First-principles data

crystal; symmetry; system; measured; theory; result
WMoSe2Te2; P3m1, no. 156; -; -; r2SCAN+D3(BJ)-ATM; "theoretical largest spacing between adjacent energy levels near the Fermi level 0.533 eV; theoretical energy of the lowest unoccupied state relative to the highest occupied state 0.533 eV"
Na3VO4; I-42m; Mo substituting for V, under +2.4% of biaxial strain in the (001) plane, 1 in 4; -; DFT-HSE06; "theoretical largest spacing between adjacent energy levels near the Fermi level 3.473 eV; theoretical energy of the lowest unoccupied state relative to the highest occupied state 1.897 eV; total magnetic moment per cell 1 Bohr magnetons; largest atomic spin magnetic moment 0.388 Bohr magnetons"
α-cristobalite-like CO2; P41212, no. 92; substitutional B on the C site (B_C), with 25% boron; -; HSE03; "theoretical largest spacing between adjacent energy levels near the Fermi level 7.826 eV; theoretical energy of the lowest unoccupied state relative to the highest occupied state 0.000 eV; total magnetic moment per cell 0.997 Bohr magnetons; largest atomic spin magnetic moment 0.155 Bohr magnetons"
2H-WSe2; -; neutral Se vacancy (V_Se), +0.8% biaxial strain in the (0001) plane, 24-atom supercell; undoped WSe2 (P63/mmc): band gap = 1.2 eV (indirect); r2SCAN0; "theoretical largest spacing between adjacent energy levels near the Fermi level 1.785 eV; theoretical energy of the lowest unoccupied state relative to the highest occupied state 1.785 eV"
InGaO3; R-3, no. 148; neutral antisite In on the Ga sublattice (In_Ga), 40-atom simulation cell; undoped InGaO3 (β-Ga2O3 type, C2/m): band gap = 3.3 eV (approximate); DFT-PBE; "theoretical largest spacing between adjacent energy levels near the Fermi level 1.476 eV; theoretical energy of the lowest unoccupied state relative to the highest occupied state 1.476 eV"
GaAl2BN4; Fmm2; neutral B-on-Ga antisite, 32-atom cell; -; DFT-PBEsol; "theoretical largest spacing between adjacent energy levels near the Fermi level 2.175 eV; theoretical energy of the lowest unoccupied state relative to the highest occupied state 2.175 eV"
ordered Ga0.5Al0.5As; P1, no. 1; neutral Ga vacancy (V_Ga) (site 3 of 3), 36-atom simulation cell; -; PBE+D3(BJ); "theoretical largest spacing between adjacent energy levels near the Fermi level 1.067 eV; theoretical energy of the lowest unoccupied state relative to the highest occupied state 0.000 eV"
Cd3Zn5S4Se4; P1, no. 1; neutral antisite Zn on the Cd sublattice (Zn_Cd) (site 1 of 3), 32-atom simulation cell; -; PBE0@PBE; "theoretical largest spacing between adjacent energy levels near the Fermi level 2.959 eV; theoretical energy of the lowest unoccupied state relative to the highest occupied state 2.959 eV"
Ga4AsP3; P-43m; -; GaP0.75As0.25 (alloy, F-43m): band gap = 2.12 eV (300 K, indirect, single-crystal epitaxial film, optical measurement); PBE0@PBE; "theoretical largest spacing between adjacent energy levels near the Fermi level 2.576 eV; theoretical energy of the lowest unoccupied state relative to the highest occupied state 2.576 eV"
HfZrS2Se2; P3m1; -; -; DFT-HSE06; "theoretical largest spacing between adjacent energy levels near the Fermi level 1.153 eV; theoretical energy of the lowest unoccupied state relative to the highest occupied state 1.153 eV"
Sn2GeSiO8; C2/m; neutral O vacancy (next to 1 Ge and 2 Sn), 36-atom cell; -; HSE06@PBE; "theoretical largest spacing between adjacent energy levels near the Fermi level 2.972 eV; theoretical energy of the lowest unoccupied state relative to the highest occupied state 2.972 eV"
β-Si3N4; P63/m; -; Si3N4 (amorphous): band gap = 5.0 eV (298 K); DFT-r2SCAN; "theoretical largest spacing between adjacent energy levels near the Fermi level 4.989 eV; theoretical energy of the lowest unoccupied state relative to the highest occupied state 4.989 eV"